Calculated properties

crystal & symmetry & functional & a [Å] & b [Å] & lattice parameter c [Å] & ρ$_{calc}$ [g/cm³] & mean distance to the closest neighbouring atom [Å] \\
\hline
SnSi$_{5}$Ge$_{6}$ & C222, orthorhombic & r2SCAN meta-GGA & 5.636 & 16.90 & 5.637 & 4.298 & 2.422 \\